{"compound": "Zn3TeSe2", "space_group": "Cc", "method": "r²SCAN+rVV10", "V_zz at the Te nucleus [×10²¹ V/m²]": -2.36, "η of the EFG at Te": 0.36}
{"compound": "CaAc4Se7", "space_group": "Cm", "method": "r²SCAN+rVV10", "V_zz at the Ca nucleus [×10²¹ V/m²]": -0.79, "η of the EFG at Ca": 0.59, "magnitude of the Ca quadrupole coupling constant [MHz]": 0.777, "position of the highest-frequency peak in the calcium NQR spectrum [MHz]": 0.160}
{"compound": "CuV2(P2O7)2", "space_group": "P2_1/c", "method": "r²SCAN+U", "V_zz at the Cu nucleus [×10²¹ V/m²]": -8.70, "η of the EFG at Cu": 0.13, "magnitude of the Cu quadrupole coupling constant [MHz]": 46.3, "position of the highest-frequency peak in the copper NQR spectrum [MHz]": 23.2, "V_zz at the V nucleus [×10²¹ V/m²]": -7.97, "η of the EFG at V": 0.26}
{"compound": "Sr2RhAs", "space_group": "Amm2", "method": "r²SCAN+rVV10", "V_zz at the Rh nucleus [×10²¹ V/m²]": -15.8, "η of the EFG at Rh": 0.03, "V_zz at the As nucleus [×10²¹ V/m²]": -3.43, "η of the EFG at As": 0.57, "magnitude of the As quadrupole coupling constant [MHz]": 25.8, "position of the highest-frequency peak in the arsenic NQR spectrum [MHz]": 13.6}
{"compound": "Sc5NbC4", "space_group": "C2/m", "method": "r²SCAN", "V_zz at the Nb nucleus [×10²¹ V/m²]": -3.13, "η of the EFG at Nb": 0.85, "magnitude of the Nb quadrupole coupling constant [MHz]": 24.2, "position of the highest-frequency peak in the niobium NQR spectrum [MHz]": 3.78}
{"compound": "Co4Ga3Ge", "space_group": "P4/mmm", "method": "r²SCAN", "V_zz at the Ge nucleus [×10²¹ V/m²]": -2.17, "η of the EFG at Ge": 0.00, "magnitude of the Ge quadrupole coupling constant [MHz]": 10.3, "position of the highest-frequency peak in the germanium NQR spectrum [MHz]": 1.72}
{"compound": "LiRh3Sn5", "space_group": "Pbcm", "method": "r²SCAN", "V_zz at the Li nucleus [×10²¹ V/m²]": 0.18, "η of the EFG at Li": 0.20, "magnitude of the Li quadrupole coupling constant [MHz]": 0.175, "position of the highest-frequency peak in the lithium NQR spectrum [MHz]": 0.088}
{"compound": "Ti3CS", "space_group": "Cmcm", "method": "r²SCAN", "V_zz at the C nucleus [×10²¹ V/m²]": -0.61, "η of the EFG at C": 0.20, "V_zz at the S nucleus [×10²¹ V/m²]": 3.82, "η of the EFG at S": 0.66, "magnitude of the S quadrupole coupling constant [MHz]": 6.42, "position of the highest-frequency peak in the sulfur NQR spectrum [MHz]": 3.44}
{"compound": "MgSnGeBr6", "space_group": "P42nm", "method": "r²SCAN+rVV10", "V_zz at the Mg nucleus [×10²¹ V/m²]": -0.138, "η of the EFG at Mg": 0.94, "magnitude of the Mg quadrupole coupling constant [MHz]": 0.662, "position of the highest-frequency peak in the magnesium NQR spectrum [MHz]": 0.177, "V_zz at the Sn nucleus [×10²¹ V/m²]": -2.55, "η of the EFG at Sn": 0.97}
{"compound": "HfVFe", "space_group": "Imma", "method": "r²SCAN", "V_zz at the Hf nucleus [×10²¹ V/m²]": 5.95, "η of the EFG at Hf": 0.05, "magnitude of the Hf quadrupole coupling constant [MHz]": 485, "position of the highest-frequency peak in the hafnium NQR spectrum [MHz]": 104, "V_zz at the V nucleus [×10²¹ V/m²]": -1.15, "η of the EFG at V": 0.12}
{"compound": "MgZn2N2", "space_group": "P-3m1", "method": "r²SCAN", "V_zz at the Mg nucleus [×10²¹ V/m²]": 0.175, "η of the EFG at Mg": 0.00, "magnitude of the Mg quadrupole coupling constant [MHz]": 0.840, "position of the highest-frequency peak in the magnesium NQR spectrum [MHz]": 0.252, "V_zz at the Zn nucleus [×10²¹ V/m²]": 7.71, "η of the EFG at Zn": 0.00}
{"compound": "La6BiAs5", "space_group": "C2/m", "method": "r²SCAN+rVV10", "V_zz at the Bi nucleus [×10²¹ V/m²]": 0.88, "η of the EFG at Bi": 0.42, "magnitude of the Bi quadrupole coupling constant [MHz]": 9.00, "position of the highest-frequency peak in the bismuth NQR spectrum [MHz]": 1.48}
{"compound": "TiCrB2", "space_group": "Amm2", "method": "r²SCAN", "V_zz at the Ti nucleus [×10²¹ V/m²]": -0.48, "η of the EFG at Ti": 0.35, "magnitude of the Ti quadrupole coupling constant [MHz]": 2.88, "position of the highest-frequency peak in the titanium NQR spectrum [MHz]": 0.609, "V_zz at the Cr nucleus [×10²¹ V/m²]": 2.45, "η of the EFG at Cr": 0.77}
{"compound": "ordered Zr0.5Ti0.5O2", "space_group": "I4_1/a", "method": "r²SCAN", "V_zz at the Zr nucleus [×10²¹ V/m²]": 0.61, "η of the EFG at Zr": 0.00, "magnitude of the Zr quadrupole coupling constant [MHz]": 2.58, "position of the highest-frequency peak in the zirconium NQR spectrum [MHz]": 0.773, "V_zz at the Ti nucleus [×10²¹ V/m²]": 6.52, "η of the EFG at Ti": 0.00}
{"compound": "NiPdZn2", "space_group": "P4/mmm", "method": "r²SCAN", "V_zz at the Ni nucleus [×10²¹ V/m²]": 2.81, "η of the EFG at Ni": 0.00, "magnitude of the Ni quadrupole coupling constant [MHz]": 11.0, "position of the highest-frequency peak in the nickel NQR spectrum [MHz]": 5.50, "V_zz at the Pd nucleus [×10²¹ V/m²]": 5.15, "η of the EFG at Pd": 0.00}
{"compound": "Ca2C2I", "space_group": "P-1", "method": "r²SCAN", "V_zz at the I nucleus [×10²¹ V/m²]": 8.25, "η of the EFG at I": 0.72, "magnitude of the I quadrupole coupling constant [MHz]": 137, "position of the highest-frequency peak in the iodine NQR spectrum [MHz]": 38.0}